Calculated properties

Crystal & Symmetry & Theory & Maximum long-time d-shell magnetic moment in the paramagnetic phase [μ_B] & Largest instantaneous d-electron local moment [μ_B] & Quasiparticle mass enhancement 1/Z \\
\hline
HfCrIr6 & P4/mmm & PBEsol+DMFT & 0.693 & 2.160 & 1.245 \\
orthorhombic HfZr$_{2}$Ni$_{4}$Ge$_{4}$ & Immm, orthorhombic & PBEsol+DMFT & 0.059 & 1.001 & 1.199 \\